At the PET-OMat-S (machine-learned potential) level, Sn₂NiCu₃Ag₂ (space group Pm, #6) ((100) in-plane biaxial strain of +3%) shows a V/N of 16 Å³ per atom.
At the PET-OMAD-S (machine-learned potential) level, HgCdSTe (space group R3m) (+1.5% biaxial strain in the (10-10) plane) shows a V/N of 30 Å³ per atom.
According to SevenNet-0 (machine-learned potential), AlGaN₂O₈ (space group C2, #5) ((001) in-plane biaxial strain of +1.6%) has a V/N of 11 Å³ per atom.
At the r2SCAN level, AlGa₂Sb₃ (space group P3m1, #156) ((10-10) in-plane biaxial strain of +2%) shows a V/N of 30 Å³ per atom.
At the MACE-MPA-0 (machine-learned potential) level, BaLaCo2O6 (space group P4/mmm) shows a V/N of 12 Å³ per atom.
According to PET-OMAD-S (machine-learned potential), ordered Mg₀.₂₅Zn₀.₇₅O (space group P3m1, #156) (uniaxial [0001] strain of +3%) has a V/N of 12 Å³ per atom.
At the PET-OMat-S (machine-learned potential) level, PtCo₂TiSi₄ (space group Pm, #6) (uniaxial [100] strain of -3%) shows a V/N of 14 Å³ per atom.
According to PET-MAD-S 1.6 (machine-learned potential), Pb₄CdSe₅ (space group I-4m2, #119) has a V/N of 37 Å³ per atom.
According to PET-OMat-S (machine-learned potential), Cu₂NCl (space group C2, #5) has a V/N of 15 Å³ per atom.
At the PBEsol level, AlIn3As4 (space group P-43m) shows a V/N of 27 Å³ per atom.
At the GFN1-xTB (tight binding) level, AlGaInAs₃ (space group P3m1, #156) (uniaxial [11-20] strain of -0.75%) shows a V/N of 24 Å³ per atom.
According to SevenNet-0 (machine-learned potential), ScTaO4 (space group Cmc21) (+3% uniaxial strain along [010]) has a V/N of 13 Å³ per atom.